Computed values

GeAsP (#4) by r²SCAN + SOC (remark: The undoped crystal's own electrons and holes change the coefficient by 10 μV/K or more up to 10¹⁸ per cm³ at 900 K, and the second set's often at heavier doping and lower temperature too. Those values hang on the gap, and on giving electrons and holes the same relaxation time. r2SCAN usually makes a gap too narrow. HSE06 gives these bands a gap of 1.42 eV) => undoped Seebeck coefficient α at 600 K (scattering rate ∝ DOS) -661 μV K⁻¹, undoped Seebeck coefficient α at 900 K (scattering rate ∝ DOS) -483 μV K⁻¹
pyrochlore bismuth platinate by r2SCAN => formation energy -1.0 eV/atom
PtGaTaO6 (#102) by r2SCAN => highest LO frequency of the IR-active modes 828 cm^-1
calcium zirconium borate (#148) by r2SCAN => one-dimensional rms displacement of Ca atoms at 0 K 0.049 Å, one-dimensional rms displacement of Zr atoms at 0 K 0.035 Å, one-dimensional rms displacement of B atoms at 0 K 0.052 Å, one-dimensional rms displacement of O atoms at 0 K 0.057 Å